Simulation summary

formula; symmetry; functional; g(EF) [per eV per atom]
Ir2Al8Si; C2/m; r²SCAN; 0.21
La3Ag2Al4; C2/m; r²SCAN; 0.60
Ba3Pt7Ag2; R-3m, no. 166; r²SCAN; 0.40
La2Pd3AuZn4; P-4m2; r²SCAN; 0.55
LaNi4Rh; Cmmm, no. 65; r²SCAN; 0.77
WMn3B4; Pm, no. 6; r²SCAN; 0.23
Zr5Sn4; P63/mcm, no. 193; r²SCAN; 0.48
NaCl-type terbium arsenide; -; r²SCAN; 0.083
HfZr2Pd5; Pbam, no. 55; r²SCAN; 0.62
Y2Pt3AuGe4; P-4m2, no. 115; r²SCAN; 0.43
NbNi14Si; P4/mmm; r²SCAN; 1.10
MgMnPtO6; P-31c, no. 163; r²SCAN; 0.40
Sc4CSb2; I4/mmm, no. 139; r²SCAN; 0.70
ZrRu2P2; I4/mmm, no. 139; r²SCAN; 0.34
SrRhBi2; Cmcm; r2SCAN+rVV10; 0.39
Ti4AuSnN2; P-6m2, no. 187; r²SCAN; 0.49